With r2SCAN, we obtain for a slab model of the (110) surface of ScIrGa2 (film thickness ~8 Å, plane indexed on the ordered lattice, Mg replacing the outermost Sc atoms) a workfunction of 3.82 eV.
With HISS, we obtain for a slab model of the (010) surface of Pt5In (≈8-Å-thick layer, film plane {110} in the underlying cubic frame, outermost Pt exchanged for Rh) (remark: doubtful) a workfunction of 4.22 eV.
Calculations on Sc3NiZn2 (110) in P4/mmm (6.8-Å-thick slab) with r2SCAN yield a workfunction of 3.80 eV.
Calculations on a slab model of the (001) surface of Ca3Ni4In4 (around 8 Å in thickness, indices relative to the ordered structure's axes) with HISS (remark: doubtful: this k-mesh is coarse for a metal) yield a workfunction of 4.01 eV.
With r2SCAN, we obtain for LaZn2In (001) in Pmma (23.0-Å-thick slab) a workfunction of 3.48 eV.
With mBEEF, we obtain for NbNiSn (110) in F-43m (12.6-Å-thick slab) a workfunction of 4.62 eV.
Calculations on VHf2NbC4 (010) in C2/m (7.9-Å-thick slab) with HSEsol yield a workfunction of 3.62 eV.
With TASK, we obtain for Ti3Ir2NiInAl2 (010) in Amm2 (18.7-Å-thick slab) a workfunction of 3.93 eV.
Calculations on Pt8PdAl2 (001) in C2/m (17.8-Å-thick slab) with vdW-DF3-opt2 yield a workfunction of 5.22 eV.
With r2SCAN, we obtain for the (100) surface of CaCo2Si2 in I4/mmm (5.8 Å film) a workfunction of 4.09 eV.
Calculations on the (101) surface of Ba4AgIn in P4/mmm (7.9 Å film) with SOGGA yield a workfunction of 2.33 eV.
Calculations on MnPd4 (001) in I4/m (5.9-Å-thick slab) with HSE06 (remark: not the ground state; doubtful) yield a workfunction of 4.70 eV.
Calculations on the (10-11) face of Ti3Al (trititanium aluminide) in P63/mmc (16.8-Å-thick slab) with HISS yield a workfunction of 3.93 eV.
Calculations on NiIn6Bi2 (10-10) in P-62m (13.8-Å-thick slab) with r2SCAN+rVV10 yield a workfunction of 4.29 eV.
Calculations on the (10-10) surface of La2RuCo3 in P63/mmc (8.9 Å film) with PBEsol yield a workfunction of 2.42 eV.
Calculations on the (101) surface of TiRu5Si4 in P4/mmm (5.8 Å film) with HSE06 yield a workfunction of 4.14 eV.